DFT results

CdZnTe2 in R3m, (11-20) surface, 6.6 Å film
functional: PBE0@PBE
calculated minimum vertical band gap: 3.112 eV

Mg3CdMn2O6 in Cm
functional: PBEsol
mean interatomic distance between manganese and its 4 nearest neighbouring atoms: 2.033 Å